Simulation summary

reaction AlH3(N(CH3)3)* → AlH3* + N(CH3)3* on Ir(111) precovered with 11.6 F per nm², surface cell area 1.03 nm² / harmonic transition-state theory on optB88-vdW//rev-vdW-DF2 (remark: the same calculation in rev-vdW-DF2 missed its lab check on clean surfaces' barriers; it may split as it lands; only an estimate, as no saddle converged; may be too fast, as any rise to the separated fragments isn't counted) / log₁₀ of the forward rate constant kf (s⁻¹) at 200 °C: -16.5 / log₁₀ of the forward rate constant kf (s⁻¹) at 300 °C: -11.1 / log₁₀ of the forward rate constant kf (s⁻¹) at 400 °C: -7.4
dissociative electron ionisation of an isolated SiF3(OSiH3) molecule into SiF2(OSiH3)⁺, atomic fluorine and 2 outgoing electrons / ωB97M-V//ωB97X-D3(BJ) (remark: not checked against measurements) / thermodynamic threshold (T = 0 K): 14.81 eV
monoclinic HfO2 (P21/c), Ta on Hf's site, in its lowest form at each charge / HSE06 (remark: not checked against measurements) / formation enthalpy change ΔHf of the defect (q = +1, EF = E_VBM) at -1.5% hydrostatic volumetric strain: -80 meV / formation enthalpy change ΔHf of the defect (q = +1, EF = E_VBM) at +1.5% hydrostatic volumetric strain: 63 meV / E_form(ε_biax = -2%) − E_form(ε_biax = 0), (001) plane, q = +1, EF = EV: -244 meV / E_form(ε_biax = +2%) − E_form(ε_biax = 0), (001) plane, q = +1, EF = EV: 163 meV / strain-induced shift in formation energy for charge state q = +1 with EF at the valence band maximum, uniaxial stress along [100], ε = -1%: -59 meV / strain-induced shift in formation energy for charge state q = +1 with EF at the valence band maximum, uniaxial stress along [100], ε = +1%: 58 meV
a-SiO2 with 4.1 F atoms/nm², etch step (*O)SiF3 + HF(g) + NH3(g) → *OH + NH3(g) + SiF4(g) (HF breaking the last Si-O back bond, with NH3 as the proton's relay; once the site has reacted with 1 HF), Si center with bond distances of 1.56, 1.57 and 1.57 Å to F and 1.61 Å to O before reaction, 1.61 Å bond cleaved, 1.45 nm² simulation cell / HSE06-D3(BJ)//r²SCAN+rVV10 (remark: not checked against measurements; a lower adsorbed state, with the proton already passed, may exist; one patch of a glass that a learned potential made; one site of one small amorphous model; the surface is metastable, as it has a lower form) / E(slab with both reactants co-adsorbed) − E(slab) − ΣE(isolated molecules): -1.20 eV
a-SiC:H (42 at.% H, Si40C44H60), over 5 realizations of a 144-atom cell / PBE0-D3(BJ) on r²SCAN+rVV10 geometries (remark: the glass is a bond-switching model) / calculated median Γ-point band gap including tail states: 4.47 eV
amorphous InGaZnO4, Zn atom (bonded to 5 O; 3.45 Å from the defect) at interstitial H (charge -1; as a hydroxyl; nearest metals Ga at 2.4 Å, Ga at 2.5 Å, Zn at 2.8 Å, Ga at 2.9 Å and Ga at 3.1 Å) / r2SCAN (remark: not checked against measurements; a learned potential made the glass; metals trap two of the electrons, and in HSE06 such forms are almost never as stable as charge +1; without the cell's charged background, about 0.2 eV higher per unit of positive charge; with the core hole its sign may differ) / initial-state contribution to the Zn 1s binding energy shift from the average over Zn atoms in the defect-free film: -0.42 eV / defect-induced initial-state shift in the Zn 1s binding energy of the same atom: -0.46 eV
gaseous Ge(CF3)⁺, singlet, rearranged, cation of: (trifluoromethyl)germanium / ωB97X-D3(BJ) / zero-point vibrational energy: 0.321 eV / min. harmonic vib. freq.: 36 cm^-1 / highest harmonic vibrational frequency: 1423 cm^-1
OH-terminated amorphous Al2O3 (7.2 OH nm⁻²), reaction [C2H5S]* + MoO2Cl2 → Cl* + [C2H5S]MoO2Cl at a full inhibitor layer of ethanethiol (bound by EtSH + OH* → C2H5S* + H2O; 4.5 per nm²), less one molecule per cell,, 1.11 nm² supercell / HSE06-D3(BJ)//r²SCAN+rVV10 (remark: not checked against measurements; one patch of a glass that a learned potential made; the slab has a lower form) / transition-state level, with the zero of energy at the separated reactants: -0.70 eV / activation barrier relative to the adsorbed state: 0.59 eV / reaction energy to the adsorbed products, relative to the separated reactants: -1.29 eV / reaction energy from the separated reactants to the separated products: -0.29 eV